DFT results

Ru$_2$FeSn (Fm$\bar{3}$m, no. 225), (110) slab, Ru$_2$FeSn-terminated, with Ru$_2$FeSn beneath by r2SCAN → mean of the two principal surface stresses (tension positive) 3.1 N/m